According to r2SCAN+rVV10 with HSE06 band edges, an O_Br center in orthorhombic PbIBr (space group Pnma) (growth conditions giving the lowest defect formation energy) has a ΔE_f(q = +1) with the Fermi energy at the VBM of 1.16 eV and a ΔE_f(q = -1) with the Fermi energy at the VBM of 2.48 eV.
At the PBE0 level, the C_O-C_O complex in alpha-quartz SiO2 (remark: C_O–C_O(-2) has rearranged away from the named sites) shows an E(-1/-2) - E_VBM of 7.64 eV.
At the r2SCAN meta-GGA level, a neutral Ag vacancy in Ag2Cu2O3 (space group I41/amd) (Ag-rich) shows an E_form of 0.56 eV.
According to r2SCAN with HSE06 band edges, orthorhombic Cu2AgPS4 (space group Pmn21) (remark: only lower bounds) has a p-type Fermi-level pinning energy relative to the valence band maximum of -0.95 eV and an n-type pinning energy below the conduction band minimum of 1.46 eV.